PBEsol on r2SCAN geometries predicts that the recoil ejection of HfCl from the surface of chlorinated m-HfO2(-111) with 2.3 on-top Cl and 6.9 bridge-site Cl per nm² (collective outward-normal kick to HfCl including bridging ligands, 6 Hf-O, 1 Hf-Cl and 1 Cl-Hf surface bonds, Hf 2.88 Å below the highest atom, 1.31 nm² cell, 0 K) (remark: not checked against measurements) has an energy to remove a neutral HfCl fragment to infinity without any relaxation of 20.32 eV.